1. Sr₃ZnN [R-3m, no. 166], Al_Zn center, on 1 of 7 sublattice sites: HSE06 density of states within about 0.4 eV of the Fermi level 0.568 states/eV per atom
2. YZrMo₄ [F-43m, no. 216]: rMS-RPBEl density of states within about 0.4 eV of the Fermi level 0.890 states/eV per atom
3. Ti₅Mo₃ [Pmm2, no. 25], neutral Bᵢ center, 32-atom simulation cell: vdW-DF3-opt1 density of states within about 0.4 eV of the Fermi level 1.328 states/eV per atom
4. Mg₄LaY [F-43m, no. 216], Hf_Y center, on 1 of 8 sublattice sites: rVV10 density of states within about 0.4 eV of the Fermi level 1.073 states/eV per atom
5. TiVMo2Pd2 [Imma]: vdW-DF2 density of states within about 0.4 eV of the Fermi level 0.746 states/eV per atom
6. SrPd3CuB [P6/mmm], neutral B vacancy, 36-atom cell: PBEsol density of states within about 0.4 eV of the Fermi level 0.283 states/eV per atom
7. A15 Nb₃Ge [Pm-3n, no. 223]: LDA density of states within about 0.4 eV of the Fermi level 1.124 states/eV per atom
8. TaNi₃ [Pm-3n, no. 223], Fe_Ni center, on 1 of 24 sublattice sites: r2SCAN density of states within about 0.4 eV of the Fermi level 0.782 states/eV per atom, spin polarisation near the Fermi level -9.40 %, net spin moment of the cell 4.005 μB, largest spin moment on one atom 2.727 μB
9. NiCu2Zn3 [P-3m1], Pt substituting for Cu (site 3 of 3), 1 in 12: PBEsol density of states within about 0.4 eV of the Fermi level 0.357 states/eV per atom
10. Zr6CN2 [P-31m], neutral C interstitial, 27-atom cell: r2SCAN density of states within about 0.4 eV of the Fermi level 0.585 states/eV per atom
11. Y5HfN6 [C2/m], neutral Y vacancy (site 3 of 3), 36-atom cell: AM05 density of states within about 0.4 eV of the Fermi level 0.076 states/eV per atom
12. Rh5NiIn6 [P2/m], neutral Rh vacancy (site 2 of 3), 24-atom cell: HSE06 density of states within about 0.4 eV of the Fermi level 0.332 states/eV per atom
13. NbWS₃Se [Pm, no. 6], neutral V_W center, 36-atom simulation cell: GFN1-xTB (tight binding) density of states within about 0.4 eV of the Fermi level 0.474 states/eV per atom
14. Be₁₂Mo [I4/mmm, no. 139]: r2SCAN+SOC density of states within about 0.4 eV of the Fermi level 0.150 states/eV per atom
15. Mg3YNi8 [R3m], Cd substituting for Mg (next to 4 Mg and 12 Ni), 1 in 12: HISS density of states within about 0.4 eV of the Fermi level 0.530 states/eV per atom
16. Hf₃RhCo₂ [P4/mmm, no. 123], Fe_Co center, on 1 of 8 sublattice sites: AM05 density of states within about 0.4 eV of the Fermi level 0.919 states/eV per atom, spin polarisation near the Fermi level -1.33 %